Computed values

We ran r²SCAN+U on Mg3VO4 [Cmmm] and found that its mh* (∥ c) is 2.2 m_0, its hole eff. mass (a direction) is 2.9 m_0 and its b-axis hole mass mh,b is 22 m_0.
We ran r²SCAN+rVV10 on ordered CaSe0.75S0.25 [P2/c] and found that its out-of-plane hole effective mass (⊥ ab) is 0.76 m_0, its b-axis hole mass mh,b is 0.80 m_0 and its hole eff. mass (a direction) is 0.81 m_0.
We ran r2SCAN meta-GGA on LaAgO3 [Pbcm] and found that its mh* (∥ c) is 1.6 m_0, its b-axis hole mass mh,b is 1.8 m_0 and its hole eff. mass (a direction) is 8.3 m_0.
When Mg2ScCr3S8 [R-3m] is calculated with r2SCAN meta-GGA, the m* of holes parallel to the (001) plane is 2.8 m_0 and the mh* (∥ c) is 2.9 m_0.